Calculations on the reaction Rh(C2H4)2(acac)* → Rh(C2H4)2* + acac* on Rh(211) precovered with 1.7 acac per nm² (1.78 nm² cell, acac: acetylacetonate) with optB88-vdW//rev-vdW-DF2 (remark: the same calculation in rev-vdW-DF2 missed its lab check on clean surfaces' barriers; a lower path may have been missed; any barrier to entering the layer is left out; DFT didn't follow the whole path) yield an energy of the activated complex relative to the reactant in the gas phase of -0.95 eV.
With RPBE//rev-vdW-DF2, we obtain for the reaction MoO2I2* → MoO2I* + I* on Mo(321) precovered with 5.4 Al per nm² (1.11 nm² cell) an energy of the activated complex relative to the reactant in the gas phase of -3.25 eV and a transition-state energy relative to that on the clean surface, both referenced to the gas phase of 1.41 eV.